Computed values

a-In-Ga-O (cation ratio In:Ga = 1:2), O atom (neighbours Ga at 1.94 Å (which has 5 O), In at 2.20 Å (6 O), In at 2.22 Å (5 O), In at 2.46 Å (5 O); 1.55 Å from the defect) at an O vacancy (charge 0; the missing O was bonded to 2 In and 1 Ga; nearest metals Ga at 1.6 Å, In at 1.7 Å, In at 2.7 Å, In at 2.9 Å and Ga at 3.4 Å) by r²SCAN with a full core hole (remark: such values missed their lab check; a learned potential made the glass) -> O K-edge XAS onset shift vs. the same atom in the defect-free structure -0.85 eV, change in oxygen K-edge X-ray absorption centroid energy from that of the same atom without the defect -0.49 eV
hafnium zirconium oxide HfZrO4 (Pc, no. 7), H_i–Sc_Hf pair, total magnetic moment 1 μB for q = -1 and 0 μB for q = -2 by HSE06 (remark: one charge is never the lowest (negative U)) -> transition level ε(-/2-) measured from the VBM 3.02 eV, transition level ε(-/2-) measured down from the CBM 2.60 eV
reaction Cu(hfac)2* + H* → Cu(hfac)* + Hhfac* on Al/Cu-terminated η2-CuAl(001) (axes b < c < a), Hhfac: hexafluoroacetylacetone (enol), hfac: hexafluoroacetylacetonate by harmonic transition-state theory on RPBE//rev-vdW-DF2 -> log10(k_f/s⁻¹) at 200 °C, per site at unit coverages -1.7, log10(k_f/s⁻¹) at 300 °C, per site at unit coverages 1.0, log10(k_f/s⁻¹) at 400 °C, per site at unit coverages 2.9, lg(k_rev/s⁻¹) at 300 °C, site-normalised, unit coverages -5.0
Zr on S's site in free-standing monolayer 2H-WS2 by HSE06 (remark: such values missed their lab check) -> transition level ε(+/0) measured from the VBM 0.30 eV, transition level ε(+/0) measured down from the CBM 2.07 eV, CTL (+1/0) w.r.t. vacuum -5.82 eV, transition level ε(0/-) measured from the VBM 2.72 eV, transition level ε(0/-) measured down from the CBM -0.36 eV, CTL (0/-1) w.r.t. vacuum -3.40 eV
oxygen-deficient ferroelectric o-phase Hf0.5Zr0.5O2 (Pca2_1), uncompensated, O-site vacancy fraction 1.56%, (001)-oriented film at 0% epitaxial strain, biaxial, one Hf16Zr16O63 special quasirandom structure, uniform switching in which polar layers become spacers and vice versa by r²SCAN+rVV10 (remark: this method missed its lab check; real films switch at far lower fields) -> E_c,int from the path's maximum slope, forward direction 14.4 MV/cm, intrinsic switching field from the maximum slope of the energy path, backward 12.1 MV/cm
cubic Sc2O3 (Ia-3, no. 206), Va_O center, total magnetic moment 0 μB for q = 0 and 1 μB for q = -1 by r2SCAN (remark: one charge would lose its carrier to a band; from an extrapolated curve; such values missed their lab check) -> relaxation energy in charge state -1, from the equilibrium geometry of charge state 0 0.57 eV, HR factor, q = -1, starting at the q = 0 geometry 11
(0001)-oriented hexagonal La2O3 with a hydroxylated surface carrying 10.0 OH sites per nm², C atom (bonded to 2 O and C, and to O of the surface) of intact adsorbed acetic acid, θ = 0.83 nm⁻² by r²SCAN on r²SCAN+rVV10 geometries (remark: one of several forms of this termination; the surface is metastable, as it has a lower form; at best metastable, as a reacted form is lower; a bond of the surface opens; a little less sure, as it converged slowly) -> Q_Bader of C (final state, incl. core-hole charge) 0.45 e, change in adsorbate Bader electron population from the ground state to the core-hole state (overestimates electron transfer) 0.51
NH3-assisted hydrolysis of the Si–O bond in the silicon oxynitride cluster model Si(NH2)3-OSiH3 in aqueous solution, 1 M etchant, 3 more waters treated explicitly, associative channel by LC-ωPBE-D3(BJ)/SMD//B3LYP-D4 (remark: this method missed its lab check; the change with temperature is unreliable; probably overstates the barrier, as another protonated group would leave first) -> per-bond log10 TST rate (rate in s⁻¹) for 1 M etchant at T = 80 °C 1.1